Simulation summary

reaction MoH2(EtCp)2(g) + 4 chd(g) → Mo(s) + 4 C6H6(g) + 7 C2H4(g), chd: 1,3-cyclohexadiene by optB88-vdW//rev-vdW-DF2 (remark: this method missed its lab check, putting depositions too far uphill) → electronic energy of reaction 1.37 eV, reaction free energy ΔG(T = 200 °C, p_i = 1 bar for each gas) -3.54 eV, reaction free energy ΔG(T = 300 °C, p_i = 1 bar for each gas) -4.49 eV, reaction free energy ΔG(T = 400 °C, p_i = 1 bar for each gas) -5.43 eV
the reaction Ti(N(CH3)2)4(g) + 2 SiCl4(g) + 2 H2(g) → TiSi2(s) + 4 CH3NCH2(g) + 8 HCl(g) by rev-vdW-DF2 (remark: this method missed its lab check, putting depositions too far uphill) → electronic energy of reaction 10.85 eV, reaction free energy ΔG(T = 200 °C, p_i = 1 bar for each gas) 5.22 eV, reaction free energy ΔG(T = 300 °C, p_i = 1 bar for each gas) 4.18 eV, reaction free energy ΔG(T = 400 °C, p_i = 1 bar for each gas) 3.14 eV